Computed values

According to r2SCAN meta-GGA, orthorhombic Ti2Pt3 (space group Cmcm) has an average volume per atom of 16 A^3/atom.

According to HSE06 hybrid DFT, monoclinic Ba2SrUO6 (space group P21/c) has a calculated smallest valence-to-conduction band separation at the same k-point of 4.21 eV.

At the r2SCAN meta-GGA level, ferrous pseudobrookite (FeTi2O5) shows a formation energy per atom of -2.8 eV per atom.

At the r²SCAN with spin-orbit coupling level, PbGe3Se4 (space group Pm) shows a r2SCAN spin splitting at the valence band maximum of 58 meV, a conduction-band-edge spin splitting calculated with r²SCAN of 264 meV, a coefficient of the k-linear term in the conduction-band-edge spin splitting calculated with r2SCAN of 1.08 eV Å, a proportion of Rashba-type spin texture at the CB edge calculated with r²SCAN of 11 % and a single-axis share of the spin texture at the conduction band minimum in r²SCAN of 79 %.

At the r2SCAN meta-GGA level, monoclinic Lu2Fe2Ge2C (space group C2/m) shows an average volume per atom of 16 A^3/atom.

According to HSE06 hybrid DFT, CuAlP2S6 (space group P21/c) has a calculated band-gap energy of 3.3 eV.

According to a hydrogen-like model (on r²SCAN+rVV10's band mass), the Cl_i defect in orthorhombic Hg2CdTe2Se (space group Cmc21) (remark: a hydrogen-like estimate) has an EC − ED of 0.00 eV and an ionisation energy of the defect's deepest level with respect to the closer band edge of 0.00 eV.

According to r2SCAN meta-GGA, the V_Pt (q = 0) defect in tetragonal ThPt2Si2 (space group P4/nmm) (Pt-rich) has a defect formation enthalpy ΔHf of 2.1 eV.

According to a hydrogen-like model (on r²SCAN's band mass), Zn on In's site in In2AlP3 (space group I-4m2) (remark: a hydrogen-like estimate) has an ionisation energy of the defect's deepest level with respect to the closer band edge of 0.05 eV and an energy of the defect's acceptor level (E_VBM = 0) of 0.05 eV.

According to r2SCAN meta-GGA, stannite-type Cu2FeGeSe4 has an average volume per atom of 22 A^3/atom.

At the r²SCAN+rVV10 level, the (010) surface of Cd5SeS4 (space group Cmc21) shows an ionization potential (semilocal DFT) of 6.18 eV and an EA (semi-local DFT) of 4.73 eV.

According to BEEF-vdW, on RPBE's structures, the (11-20) surface of Dy2Fe17C3 (space group R-3m) has a BEEF-vdW oxygen adsorption energy E_ads of -2.24 eV, a BEEF-vdW carbon adsorption energy E_ads of 1.08 eV and a BEEF-vdW adsorption energy of C relative to that of O of 3.32 eV.

According to r²SCANh, stannite Cu2CdSiTe4 (space group I-42m) has a formation energy per atom of -0.3 eV per atom.

According to r²SCAN+rVV10, cubic Pb7Bi (space group Fm-3m) has an average volume per atom of 31 A^3/atom.

At the r2SCAN meta-GGA level, a dilute solid solution of scandium in cubic ScTi16Fe15 (space group Fm-3m) (remark: with the Sc on Ti) shows a dissolution energy of the dopant of 0.49 eV, an E_sol(dopant) at the solubility limit of 0.57 eV, a volume change per dopant atom of 3.8 Å3 and a dopant–vacancy binding energy of 0.05 eV.

At the RPBE level, the (110) surface of Mn2FeSi (space group F-43m) (remark: on (110), next to Fe and Mn) shows an activation barrier Ea for dissociating gaseous N2 on the surface, calculated with the RPBE functional of 0.76 eV, a RPBE energy of the N2 dissociation transition state relative to the gas-phase molecule and clean surface of 0.76 eV and a dissociative chemisorption energy of N2 with fragments on neighbouring sites at the RPBE level of 0.37 eV.